Calculated properties

rhombohedral ScInS2 (No. 166), -1% biaxial strain in the (0001) plane; MACE-MPA-0+D3(BJ) (machine-learned potential); energy relative to the unstrained cell: 1.505 meV/atom; mean in-plane stress, positive in tension: -1.152 GPa